Simulation summary

Crystal  Space group  Case  observed  Method  Remark  Result
Fe2CoNi  P4/mmm  (110) surface, 8.2 Å film  -  DFT-PBE  -  average nearest-neighbor distance 2.406 Å; extent of the slab's atomic coordinates along the surface normal 6.371 Å; separation of the closest pair of atoms 2.381 Å
AgAl4  C2/m  -  -  DFT-PBEsol  -  N(E) within ~0.2 eV of EF 0.349 states/eV per atom
CaZrCo4Si4(010)  C2/m  7.6 Å film  -  PW91  doubtful: it includes the strain energy of another functional's geometry  surface energy γ 2.19 J m⁻²
BeOs2Si(110)  Fm-3m  4.1 Å film  -  DFT-PBEsol  -  computed E_gap 0.00 eV
dilithium oxide (Li2O)  Fm-3m  (111) slab, 10.5 Å film  -  MS2  doubtful: it includes the strain energy of another functional's geometry  surface energy γ 0.59 J m⁻²
BiSbSeTe2  Pm  two-dimensional crystal, 1 layer  -  DFT (LDA)  doubtful: it includes the strain energy of another functional's geometry  formation energy per atom -0.13 eV atom⁻¹
SnSi4C3Ge2  P3m1  -  -  DFT-PBE  -  N(E) within ~0.4 eV of EF 0.148 states/eV per atom
Li2Ca  Fd-3m  -  -  r2SCAN+D3(BJ)  -  N(E) within ~0.4 eV of EF 0.690 states/eV per atom
CuPt-ordered Ga2AsSb  R3m  (11-20) surface, 10.6 Å film  bulk GaAs0.5Sb0.5 (alloy, F-43m): band gap 0.81 eV  DFT (LDA)  -  computed E_gap 0.38 eV
GeSiO4  Cmmm  N_O defect (next to 2 Ge and 1 Si), 1 in 16  -  HSE06@PBE  doubtful  computed largest eigenvalue gap in the neighborhood of the Fermi level 2.651 eV
Hf2TiSiO8  I-4m2  -  -  DFT-r2SCAN  -  computed E_gap 4.16 eV
ZrSnS2Se2  P2/m  Bi_Se defect, 1 in 8  -  DFT (LDA)  -  N(E) within ~0.4 eV of EF 0.235 states/eV per atom
AlB2-type ThAl2  -  -  -  BLYP  -  computed E_gap 0.00 eV
InGa4As5  I-4  -  -  GFN1-xTB (tight binding)  -  atomic volume 24.2 Å3/atom
Zr2SnSiO8  I-4m2  -  -  DFT-PBE  -  lattice constant a 6.803 Å; c-axis lattice parameter 6.438 Å; volumetric mass density 5.096 g/cm³; average nearest-neighbor distance 1.857 Å; separation of the closest pair of atoms 1.660 Å
Na2HgSI  P4/mmm  -  -  PET-OMAD-S (machine-learned potential)  -  formation energy per atom -0.82 eV atom⁻¹